Simulation summary

## Hf₆PdIn₂ (P6̄2m), indium-site cadmium, 1 in 6
r2SCAN+SOC results
remark: doubtful: it includes the strain energy of another functional's geometry
substitution energy: 0.87 eV

## Ti₄AuSiN₂ (P6̄m2), neutral antisite nitrogen on the silicon sublattice, 32-atom cell, from the pure elements
r²SCAN results
defect formation energy: 0.79 eV

## CuSbTe (Pnma), (110)-oriented surface, 8.2 Å film
HSEsol results
electron affinity: 4.26 eV

## Cs2UO4 (I4/mmm)
PBEsol+U results
volume: 20.4 Å³ per atom

## ZrO₂ (C2/m), (010)-oriented surface, 10.4 Å film
DFT-LDA results
remark: doubtful: it includes the strain energy of another functional's geometry
surface energy: 1.64 J/m²
experiment: ZrO2 (monoclinic, P21/c): mean surface energy 3.4 J/m² (surface enthalpy, anhydrous surface, averaged over facets, calorimetry on nanoparticles)

## Pt2NiGe4 (R-3m), (11-20) surface, 5.9 Å film
r²SCAN results
work function: 4.78 eV

## FePt₅ (P4/mmm)
HSE results
net moment: 0.90 μB per atom

## V₇Rh (I4/mmm), (100)-oriented surface, 6.3 Å film
GGA-PBEsol results
surface energy: 2.96 J/m²

## Rb₂AgCrCl₆ (R3̄), chlorine-site sulfur, 1 in 18
r²SCAN results
remark: doubtful
lattice constant a: 7.089 Å
lattice constant c: 17.57 Å
mean distance from the doped site to its 2 nearest neighbours: 2.337 Å
change in volume per atom: 0.082 %

## HfS (I4₁md), (110)-oriented surface, 17.9 Å film
HLE16 results
electron affinity: 3.37 eV

## Ta₄Nb₃ (R3̄m)
PET-OMAD-S (machine-learned potential) results
bulk modulus: 162 GPa

## YCoSb2 (P4/nmm), neutral Co vacancy, 32-atom cell, from the pure elements
PET-OMat-S (machine-learned potential) results
defect formation energy: -0.08 eV